Compound; Symmetry; Case; Functional; Shortest P–P distance [Å]
Zn4In4PO9; Cm, #8; large pair separation; r²SCAN; 5.348